Computed values

With HSE06 hybrid DFT, we obtain for Ir on Ge's site in Ge4Se3S [P-1] (an ordered alloy, on the 2i site with 1 S + 2 Se neighbours at a mean 2.53 Å, with the pure elements as reservoirs) (remark: a hybrid suits this metal reservoir poorly; not checked against measurements) a ΔH_f (E_F = E_VBM + E_g/2) of 0.68 eV, an equilibrium charge state for a mid-gap Fermi level of 0.00 e, a defect formation energy at the valence band maximum (q = +1) of 0.00 eV, a defect formation energy at the valence band maximum (q = 0) of 0.68 eV, a defect formation energy at the valence band maximum (q = -1) of 1.47 eV and a defect formation energy at the valence band maximum (q = -2) of 2.64 eV. With r2SCAN+rVV10 with HSE06 band edges, we obtain for carbon substituting for selenium in orthorhombic Sb2Se3 (4c Wyckoff site, 3 Sb neighbors at an average of 2.87 Å, chemical potentials referenced to the elemental phases (Δμ_i = 0)) (remark: not checked against measurements) a ΔH_f (E_F = E_VBM + E_g/2) of 4.15 eV and an equilibrium charge state for a mid-gap Fermi level of -2 e. Calculations on yttrium substituting for aluminum in tetragonal Al2SbAs [P-4m2] (ordered compound, μ_i set to the pure elements) with HSE06 hybrid DFT (remark: a hybrid suits this metal reservoir poorly; not checked against measurements) yield a ΔH_f (E_F = E_VBM + E_g/2) of -0.34 eV, an equilibrium charge state for a mid-gap Fermi level of 0.00 e and a defect formation energy at the valence band maximum (q = 0) of -0.34 eV. With r2SCAN with HSE06 band edges, we obtain for As on O's site in bixbyite In2O3 [Ia-3] (with the pure elements as reservoirs) (remark: an unsure finite-size correction; not checked against measurements) a ΔH_f (E_F = E_VBM + E_g/2) of 3.15 eV and an equilibrium charge state for a mid-gap Fermi level of 5 e. Calculations on carbon substituting for zinc in orthorhombic ZnMgO2 [Pmc21] (ordered compound, μ_i set to the pure elements) with r2SCAN with HSE06 band edges (remark: not checked against measurements) yield a ΔH_f (E_F = E_VBM + E_g/2) of 3.11 eV and an equilibrium charge state for a mid-gap Fermi level of 2 e. Calculations on Er on Ga's site in zinc-blende GaP [F-43m] (with the pure elements as reservoirs) with rev-vdW-DF2 with HSE06 band edges (remark: the guest's 4f shell is frozen; not checked against measurements) yield a ΔH_f (E_F = E_VBM + E_g/2) of 0.04 eV and an equilibrium charge state for a mid-gap Fermi level of 0.00 e. Calculations on selenium substituting for phosphorus in cubic Al3InP4 [P-43m] (ordered compound, μ_i set to the pure elements) with r2SCAN with HSE06 band edges (remark: not checked against measurements) yield a ΔH_f (E_F = E_VBM + E_g/2) of -0.35 eV and an equilibrium charge state for a mid-gap Fermi level of 1 e. Calculations on interstitial Mo in rhombohedral BaTiO3 [R3m] (with the pure elements as reservoirs) with rev-vdW-DF2 with HSE06 band edges (remark: a lower state may be missing; an unsure finite-size correction; the guest may have taken a host atom's site; not checked against measurements) yield a ΔH_f (E_F = E_VBM + E_g/2) of 2.71 eV and an equilibrium charge state for a mid-gap Fermi level of 6 e. With r2SCAN with HSE06 band edges, we obtain for antimony substituting for selenium in cubic Zn3MgSe4 [P-43m] (ordered compound, μ_i set to the pure elements) (remark: not checked against measurements) a ΔH_f (E_F = E_VBM + E_g/2) of 2.94 eV and an equilibrium charge state for a mid-gap Fermi level of 0.00 e. Calculations on an arsenic interstitial in cubic AlGa3P4 [P-43m] (ordered compound, μ_i set to the pure elements) with rev-vdW-DF2 with HSE06 band edges (remark: a lower state may be missing; the guest may have taken a host atom's site; not checked against measurements) yield a ΔH_f (E_F = E_VBM + E_g/2) of 3.81 eV and an equilibrium charge state for a mid-gap Fermi level of 1 e. Calculations on selenium substituting for antimony in cubic Al8SbAs7 [F-43m] (ordered compound, μ_i set to the pure elements) with rev-vdW-DF2 with HSE06 band edges (remark: not checked against measurements) yield a ΔH_f (E_F = E_VBM + E_g/2) of -1.51 eV and an equilibrium charge state for a mid-gap Fermi level of 1 e. Calculations on germanium substituting for zirconium in orthorhombic ZrPbO3 (growth conditions chosen to minimise the dopant's formation energy, chemical potentials of -3.59 eV (Ge) and -9.04 eV (Zr) referenced to the elements) with r2SCAN with HSE06 band edges (remark: not checked against measurements) yield a ΔH_f (E_F = E_VBM + E_g/2) of 0.72 eV. With HSE06 hybrid DFT, we obtain for a carbon interstitial in B-Ta2O5 [C2/c] (using elemental reference phases for the atomic chemical potentials) (remark: a lower state may be missing; not checked against measurements) a ΔH_f (E_F = E_VBM + E_g/2) of 0.23 eV. Calculations on niobium substituting for boron in monoclinic Al7BN8 [Cm] (ordered compound, μ_i set to the pure elements) with HSE06 hybrid DFT (remark: a hybrid suits this metal reservoir poorly; not checked against measurements) yield a ΔH_f (E_F = E_VBM + E_g/2) of -0.09 eV, an equilibrium charge state for a mid-gap Fermi level of 1 e, a defect formation energy at the valence band maximum (q = +2) of -5.01 eV, a defect formation energy at the valence band maximum (q = +1) of -2.61 eV, a defect formation energy at the valence band maximum (q = 0) of 0.47 eV and a defect formation energy at the valence band maximum (q = -1) of 5.04 eV. Calculations on interstitial Ar in 3R-MoS2 [R3m] (with the pure elements as reservoirs) with r2SCAN+rVV10 with HSE06 band edges (remark: a lower state may be missing; not converged with the cell's size; not checked against measurements) yield a ΔH_f (E_F = E_VBM + E_g/2) of 4.15 eV and an equilibrium charge state for a mid-gap Fermi level of 0.00 e. With rev-vdW-DF2 with HSE06 band edges, we obtain for Er on Pb's site in Pb2ZrTiO6 [R3m] (on the 3a site with 9 O neighbours at a mean 2.77 Å, with the pure elements as reservoirs) (remark: the guest's 4f shell is frozen; not checked against measurements) a ΔH_f (E_F = E_VBM + E_g/2) of -5.04 eV and an equilibrium charge state for a mid-gap Fermi level of 1 e.